Simulation summary

* P-3m1 PtSe2(0001) on Fm-3m BaF2(111): r²SCAN+rVV10 minimum interfacial distance 3.07 Å, interface dipole (ID) 0.30 eV
* TaP(101)/TiS₂(0001): r²SCAN+rVV10 (remark: this method failed a lab check: work of separation) interface separation energy 1.46 J/m2
* RbErO₂(101̄4) grown on TiO₂(101) (I4₁/amd): r²SCAN+rVV10 with HSE06 band edges (remark: 4f levels left out) VBO (film relative to the substrate) 1.72 eV, CBO (film relative to the substrate) 3.22 eV
* largely disordered HfPd electrode on amorphous HfO₂: r2SCAN (remark: a learned potential made the glass; this method failed its lab check) eWF 3.715 eV
* Co(0001) on TiN(001) (rock salt structure): r²SCAN+rVV10 work of interfacial separation per unit area 2.66 J/m2, work of adhesion (capped at twice the metal surface energy) 2.66 J/m2, contact angle 88 degrees, interlayer distance at the interface 2.11 Å
* amorphous Hf₀.₈Si₀.₂O₁.₄₅N₀.₃₆ in contact with SiGe: dielectric-dependent PBE0 (remark: a learned potential made the glass; this method failed its lab check) calculated energy gap of the insulator 5.290 eV
* RbF(100) grown on PbTi₃O₇(001): r²SCAN+rVV10 with HSE06 band edges VBO (film relative to the substrate) -2.44 eV, CBO (film relative to the substrate) 2.01 eV
* crystalline Zr₃Ti electrode on amorphous HfSiO₄, interfacial oxygen 4.5 nm⁻²: r²SCAN with HSE06 band edges (remark: a learned potential made the glass; doubtful) Schottky barrier height for holes 4.857 eV
* TiSi on a Si(111) substrate, with segregated Pt: r²SCAN with HSE06 band edges (remark: this method failed its lab check) Schottky barrier height for electrons 0.46 eV, Schottky barrier height for holes 0.66 eV
* Pm-3m TiTc(100) on Fm-3m TaC(100): r²SCAN+rVV10 interface separation energy 6.02 J/m2, minimum interfacial distance 2.02 Å, contact potential difference Φ(film) − Φ(substrate) 0.46 eV
* Pm-3m HoMg(100) on P63/mmc MoS2(0001): r²SCAN+rVV10 minimum interfacial distance 2.62 Å, interface dipole (ID) -1.78 eV
* V₂AlC(0001)/ScAl₃N₄(010) [wurtzite (11-20)]: r²SCAN+rVV10 minimum interfacial distance 2.13 Å, interface dipole (ID) 2.58 eV
* Tl₃Fe electrode on amorphous Al₂O₃: r²SCAN with HSE06 band edges (remark: a learned potential made the glass; doubtful) Schottky barrier height for holes 4.54 eV
* TeO₃(0001) grown on ilmenite-type CaSnO₃(0001): r²SCAN+rVV10 with HSE06 band edges VBO (film relative to the substrate) -1.47 eV, CBO (film relative to the substrate) -3.12 eV
* NiAl(110) on Ca-ended CaZrO3(010) (orthorhombic perovskite structure): r²SCAN+rVV10 (remark: this method failed a lab check: a work of adhesion's change between two substrates) work of interfacial separation per unit area 1.25 J/m2, work of adhesion (capped at twice the metal surface energy) 1.25 J/m2, contact angle 112 degrees
* TiC(100)/HfS₂(0001): r²SCAN+rVV10 (remark: this method failed a lab check: work of separation) interface separation energy 0.55 J/m2